Compound  Method  Remark  Result
P4/mbm YB4(110) on Imma BaAg2(011)  r2SCAN+rVV10  -  work of separation (WoS) 2.13 J/m^2; shortest film–substrate distance 2.31 angstrom; contact potential difference Φ(YB$_4$) − Φ(BaAg$_2$) 2.57 eV
orthorhombic Ta$_3$N$_5$(001) covered by monoclinic HfSe$_3$(001)  r2SCAN+rVV10  -  work of separation (WoS) 0.51 J/m^2; shortest film–substrate distance 2.94 angstrom; interface dipole (ID) -0.49 eV
Cu(111) on Ti-ended Ti2AlN(0001) (211 MAX structure)  r2SCAN+rVV10  -  interfacial cleavage energy 4.39 J/m^2; work of adhesion W$_{ad}$ (at most 2γ_metal) 3.71 J/m^2; contact angle θ 0 °; interlayer distance at the interface 2.21 angstrom
Tl(0001) on an YTaO$_4$($\bar{1}$11) substrate  r2SCAN+rVV10  -  interlayer distance at the interface 2.51 angstrom
Zn(0001) on a MgF$_2$(110) substrate  r2SCAN+rVV10  -  interlayer distance at the interface 2.54 angstrom
rhombohedral CuRhO$_2$(01$\bar{1}$2) covered by cubic CoCr$_2$O$_4$(100)  r2SCAN+rVV10  -  work of separation (WoS) 1.68 J/m^2; shortest film–substrate distance 1.96 angstrom; interface dipole (ID) 0.69 eV
rhombohedral In$_6$WO$_{12}$(0001) with an orthorhombic PbBr$_2$(001) overlayer  r2SCAN+rVV10 with HSE06 band edges  -  ΔE$_v$ (PbBr$_2$ relative to In$_6$WO$_{12}$) 0.91 eV
Pca21 HfO2(100) on I-42m Zr3GeO8(001)  r2SCAN+rVV10  -  work of separation (WoS) 3.40 J/m^2; shortest film–substrate distance 2.13 angstrom; interface dipole (ID) 0.18 eV
cubic HoNiSb(110) covered by cubic CdSe(110)  r2SCAN+rVV10  -  work of separation (WoS) 1.78 J/m^2; shortest film–substrate distance 2.48 angstrom; interface dipole (ID) 0.92 eV
amorphous HfSiO$_4$ with a largely disordered BaNi overlayer, interfacial oxygen 4.5 nm⁻²  r2SCAN  a learned potential made the glass; this method failed its lab check  EWF 3.473 eV
CaTiO$_3$/PbTi$_{0.5}$Ge$_{0.5}$O$_3$ heterojunction, pseudomorphic on PbTi$_{0.5}$Ge$_{0.5}$O$_3$(001)  a dielectric-dependent hybrid + SOC  -  ΔE$_v$ (CaTiO$_3$ relative to PbTi$_{0.5}$Ge$_{0.5}$O$_3$) -0.907 eV; calculated bandgap of CaTiO$_3$ 3.861 eV; calculated bandgap of PbTi$_{0.5}$Ge$_{0.5}$O$_3$ 3.337 eV
Fm-3m Cu(111) on P-31m Ta2N(0001)  r2SCAN+rVV10  -  work of separation (WoS) 4.40 J/m^2; shortest film–substrate distance 2.47 angstrom; contact potential difference Φ(Cu) − Φ(Ta$_2$N) -0.01 eV
cubic La$_2$O$_3$(110) covered by orthorhombic LaRhO$_3$(001)  r2SCAN+rVV10  -  work of separation (WoS) 2.15 J/m^2; shortest film–substrate distance 2.07 angstrom; interface dipole (ID) 1.53 eV
trigonal BaSb$_2$O$_6$(10$\bar{1}$2) covered by tetragonal In(110)  r2SCAN+rVV10  -  shortest film–substrate distance 2.11 angstrom; interface dipole (ID) -0.50 eV
cubic MgS(100) covered by orthorhombic GaO$_2$H(100)  r2SCAN+rVV10  -  work of separation (WoS) 0.47 J/m^2; shortest film–substrate distance 1.94 angstrom; interface dipole (ID) 0.38 eV
I-42m Cu2WS4(001) on R-3 BaSnF6(10-10)  r2SCAN+rVV10 with HSE06 band edges  -  ΔE$_v$ (Cu$_2$WS$_4$ relative to BaSnF$_6$) 4.59 eV; ΔE$_c$ (Cu$_2$WS$_4$ relative to BaSnF$_6$) -0.86 eV